* In₄SbAsP₂ in P4̄2m, no. 111: PBEsol (remark: doubtful: it includes the strain energy of another functional's geometry) ΔH_mix relative to In₄AsP₃ (P4̄3m) and In₄Sb₃As (P4̄3m) 26.90 meV/atom